DFT results

Formula, Symmetry, System, Theory, Remark, E_f [eV/atom]
Mg2Cd3Se2Te3, Cm, -, r²SCAN, -, -0.88
GaIn4Te3Se2, "R-3m, no. 166", -, WC, doubtful: it includes the strain energy of another functional's geometry, -0.36
K8Na4P2BiSb, Imm2, -, GGA-PBEsol, -, -0.33
ZnRu4Ti5, "P4/mmm, no. 123", -, LDA, doubtful: it includes the strain energy of another functional's geometry, -0.66
Ga2AlIn3P6, "Cm, no. 8", -, PET-MAD-S 1.6 (machine-learned potential), -, -0.46
BiSnIn3, "P2_1/m, no. 11", -, vdW-DF3-opt2, doubtful: it includes the strain energy of another functional's geometry, 0.01
W3ZrS6Te2, Imm2, -, r²SCAN, doubtful: it includes the strain energy of another functional's geometry, -0.82
Ga2MgSe2Te2, "C2, no. 5", -, PET-OMat-S+D3(BJ) (machine-learned potential), -, -0.59
Zn2AgAu2Sr, "P-3m1, no. 164", -, LDA, doubtful: it includes the strain energy of another functional's geometry, -0.36
chalcopyrite BeGeAs2, -, -, MACE-MPA-0 (machine-learned potential), -, -0.18
KFrCl2, "R-3m, no. 166", -, GGA-PBEsol, -, -1.93
RuBa2O2Se2, "C2/m, no. 12", -, AM05, doubtful: it includes the strain energy of another functional's geometry, -1.73
Ge6SnTe8, "R-3, no. 148", -, LDA, doubtful: it includes the strain energy of another functional's geometry, 0.01
Pt2NbS3Te3, "Cm, no. 8", -, HSE, doubtful: it includes the strain energy of another functional's geometry, -0.44
SnK2I6, "P2_1/c, no. 14", -, r²SCAN, -, -1.15
TaSe2, "R-3m, no. 166", "ultrathin sheet, 1-layer slab", vdW-DF2, -, -0.65
Mg2OsRuO8, P2, -, GGA-PBEsol, -, -1.59
Sn2Cu4Te5S, "P1, no. 1", -, GGA-PBEsol, -, -0.14
Ni12Sn3Sb, P4/mmm, -, HSE, doubtful: it includes the strain energy of another functional's geometry, -0.17
Zn4HgS3Te2, "R3m, no. 160", -, PBEsol+D3(BJ), -, -0.41
Al12AgCuPt2Ru2, "I4mm, no. 107", -, BEEF-vdW, doubtful: it includes the strain energy of another functional's geometry, -0.29
Ti2Pd2AlSb, I-42d, -, r²SCAN, -, -0.67
Au3TlO6, "C2/m, no. 12", "ultrathin sheet, 1-layer slab", r2SCAN+D3(BJ), -, -0.24
Ga2Au8Mg, "C2/m, no. 12", -, PET-OMat-S (machine-learned potential), -, -0.23
Na2RbH3, "Immm, no. 71", -, r²SCAN, -, -0.27
Ag2Cu7, P-31m, -, r2SCAN+D3(BJ)-ATM, doubtful: it includes the strain energy of another functional's geometry, 0.12
AlZn2Ca4, "R-3m, no. 166", -, LDA, doubtful: it includes the strain energy of another functional's geometry, -0.15
PdTiGe, "P-6m2, no. 187", -, r²SCAN, -, -0.66
Nb2TaV2Al, C2/m, -, SCAN, doubtful: it includes the strain energy of another functional's geometry, -0.12
Sc2Mn2SiGe, Pmn21, -, MACE-MPA-0 (machine-learned potential), not the ground state, -0.61
Pd8Fe2Cr, "C2/m, no. 12", -, PET-OMat-S (machine-learned potential), not the ground state, -0.08
Os3O6Br5Cl, Fmm2, -, MS-PBEl, doubtful: it includes the strain energy of another functional's geometry, -0.43